Computed values

According to HLE16, the (10-10) surface of TlRbI2 in R-3m (5.8 Å slab) (remark: doubtful: a label or description may not fit the structure that was computed) has a VBM depth below vacuum of 6.6 eV.

At the HSE level, a (10-10) film of FePt2 (about 13 Å thick, with Mn for the outermost Fe) shows an average DOS within approximately ±0.2 eV of the Fermi level of 0.404 states/eV per atom, a spin polarization P close to the Fermi level of -41.84 % and a largest atomic spin magnetic moment of 4.378 μ_B.

According to LDA, a substitutional Si impurity at the As site in NaH4AsO5 in P2_1/m (substituted fraction x = 1/4) has a total spin magnetic moment of the cell of 1 μ_B and a largest atomic spin magnetic moment of 0.648 μ_B.

According to r²SCAN+SOC, the (100) surface of Ta5Mo2 in I4/mmm (8.1 Å film) has a calculated band-gap energy of 0.0 eV.

According to GGA-PBEsol, a substitutional Ru impurity at the Fe site (next to 4 Cr and 4 Fe) in Fe2CrV in F-43m (25% Ru substitution) has an average DOS within approximately ±0.4 eV of the Fermi level of 1.050 states/eV per atom, a spin polarization P close to the Fermi level of 12.98 %, a total spin magnetic moment of the cell of 5.466 μ_B and a largest atomic spin magnetic moment of 2.106 μ_B.

At the HSE level, Cs2PtCl4 (cesium tetrachloroplatinate) in P4/mmm shows a calculated width of the largest electronic gap close to EF of 3.675 eV and a calculated HOMO-LUMO gap of 3.675 eV.

At the GGA-PBEsol level, V substituting for In in Nb3In in Pm-3n (12.5% V) shows an average DOS within approximately ±0.4 eV of the Fermi level of 1.184 states/eV per atom.

According to EAM (force field), the (10-10) surface of Au3Co2Ti3 in P-62m (11.8 Å slab) has a surface energy per unit area of 1.5 J m⁻².

At the r²SCAN+D3(BJ) level, NbS2 (niobium disulfide) in Cmcm shows a mean atomic volume of 19 A^3/atom.

According to r²SCAN, the (11-20) surface of LaPtPdIn in P-6m2 (9.2 Å film) has a mean nearest-neighbor separation of 2.802 Å, a geometric slab thickness excluding atomic radii of 7.102 Å and a smallest interatomic separation of 2.706 Å.

According to HSE12, TaMo2C2 in C2/m has a mean atomic volume of 12 A^3/atom.

According to r²SCAN, a neutral Li vacancy in KLiBr2 in Cmcm (32-atom cell, from the pure elements) has a defect formation enthalpy ΔHf of 4.6 eV.

At the GGA-PBEsol level, a neutral H interstitial in Pd6CuZn2 in Fmmm (27-atom cell, from the pure elements) shows a defect formation enthalpy ΔHf of -0.4 eV.

At the HSE level, the (010) surface of KAuCdS2 in P2/c (16.0 Å film) shows a calculated band-gap energy of 3.0 eV.

According to GGA-PBEsol, a neutral Bi-on-Zr antisite in Bi2ZnZr3Hf3 in P31m (supercell size: 27 atoms) has an average DOS within approximately ±0.4 eV of the Fermi level of 0.667 states/eV per atom.

According to HSE, Sc4Ge2N in I4/mmm has an average DOS within approximately ±0.4 eV of the Fermi level of 0.574 states/eV per atom.

At the GGA-PBEsol level, a neutral Y vacancy in ZnNi4Y2As3 in P-4m2 (pure-element reservoirs, 30-atom supercell) shows a defect formation enthalpy ΔHf of 4.3 eV.

At the PBEsol+DMFT level, SmTiGe in I4/mmm shows a largest screened d-shell local moment in the paramagnetic phase of 0.471 μ_B, a maximum short-time (τ = 0) d-shell moment of 1.680 μ_B and a mass enhancement factor of 1.255.

At the PBEsol+U level, a neutral F vacancy (site 3 of 3) in ZnMn3F8 in C222 (supercell size: 36 atoms) (remark: not the ground state) shows a total spin magnetic moment of the cell of 44 μ_B and a largest atomic spin magnetic moment of 4.718 μ_B.

According to MS-PBEl, the (101) surface of AgZr4 in I4/mmm (9.4 Å slab) has an average DOS within approximately ±0.2 eV of the Fermi level of 1.187 states/eV per atom.

According to PET-OMAD-S (machine-learned potential), CaBa5 in P-62m has an elastic stiffness constant C44 of 4.98 GPa, a Poisson's ratio (Hill) of 0.255, a speed of sound (longitudinal, polycrystalline) of 1.972 km s⁻¹, a transverse sound velocity vt of the polycrystalline aggregate of 1.130 km s⁻¹ and a θD from elastic constants of 98.35 K.

At the LDA level, Mg2CuAlSe4 in I-42m shows a calculated width of the largest electronic gap close to EF of 1.348 eV and a calculated HOMO-LUMO gap of 1.348 eV.

At the r²SCAN+D3(BJ) level, Sc3Cu in Immm shows a mean atomic volume of 20 A^3/atom.

According to r²SCAN+rVV10, the (001) surface of Al5Fe in Pmma (20.8 Å slab) has an average DOS within approximately ±0.2 eV of the Fermi level of 0.372 states/eV per atom.